At the HSE03 level, CrPt$_{5}$ in No. 6 (-1.2% uniaxial strain parallel to [010]) shows an average volume per atom of 15.1 Å³/atom.

According to MGGAC, Sr$_{2}$FeIr$_{4}$Ge$_{3}$ in No. 115 (+0.75% uniaxial strain parallel to [110]) has a magnetization M of 0.36 Bohr magnetons per atom.

At the HSE06 level, CrB-type yttrium monosilicide shows an average volume per atom of 21.6 Å³/atom.

According to SevenNet-l3i5+D3(BJ) (machine-learned potential), NiHgF$_{6}$ in No. 148 has an elastic stiffness constant C$_{44}$ of 21.17 GPa, a polycrystalline Poisson's ratio ν (Hill average) of 0.308, a longitudinal sound speed in the polycrystalline material of 2.986 km s⁻¹, a polycrystalline shear wave velocity of 1.573 km s⁻¹ and a Debye temperature from elastic constants of 222.6 K.

According to HISS, Cs2GeF6 in Fm-3m has a calculated direct gap E$_{g}$,dir of 9.946 eV.

At the PET-OMat-S (machine-learned potential) level, Cr$_{2}$TiTaN$_{4}$ in No. 8 shows a bulk elastic modulus of 234 GPa.

At the PBEsol level, TeSe$_{3}$O in No. 1 (ε$_{biax}$ = -1.5% in the (001) plane) shows an average volume per atom of 23.4 Å³/atom.

At the PBEsol level, stannite Cu2CdGeSe4 in I-42m (-4.5% biaxial strain in the (100) plane, other dimensions held) shows an E$_{strain}$ of 45.49 meV per atom and an average in-plane stress (tensile positive) of -7.742 GPa.

At the EAM (force field) level, CoPd$_{2}$Ni$_{9}$ in No. 123 shows a bulk elastic modulus of 166 GPa.

At the r2SCAN level, Ir$_{3}$AgCu$_{2}$Al$_{2}$ in No. 47 shows a D$_{calc}$ of 13.30 g cm⁻³, a mean nearest-neighbor separation of 2.571 Å, a unit-cell parameter a of 4.199 Å, a b lattice parameter of 4.261 Å, a cell length c of 6.038 Å and a mean distance d$_{avg}$ of the 12 nearest atoms from the Ir site of 2.723 Å.

According to PET-OMat-S+D3(BJ) (machine-learned potential), ordered In$_{0.875}$Ga$_{0.125}$Sb$_{0.625}$As$_{0.375}$ in No. 156 (remark: without LO-TO splitting) has a top zone-centre optical mode of 209 1/cm.

At the r2SCAN level, Lu2SSe2 in Immm (+2% uniaxial strain along [001], other dimensions held) shows a hole effective mass (harmonic mean over directions) of 0.385 m₀, an E$_{strain}$ of 1.764 meV per atom and a longitudinal stress in uniaxial tension (+) or compression (−) of 1.283 GPa.

At the SevenNet-0 (machine-learned potential) level, Fe6Pt5Ni in Immm (-1% biaxial strain in the (100) plane) shows an average volume per atom of 13.4 Å³/atom.

At the TASK level, NaBa$_{2}$O$_{6}$At in No. 225 (-2.4% uniaxial strain parallel to [001]) shows a calculated direct gap E$_{g}$,dir of 2.284 eV.

According to PBEsol, Eu2PtCuAl4 in Amm2 (remark: without LO-TO splitting) has a top zone-centre optical mode of 342 1/cm.

According to PET-OMAD-S+D3(BJ) (machine-learned potential), sodium hydrogen selenide in No. 99 has a ΔH$_{f}$ of -0.49 eV/atom. In experiments on NaHSe (II, R-3m), the formation enthalpy is -27.8 kcal/mol.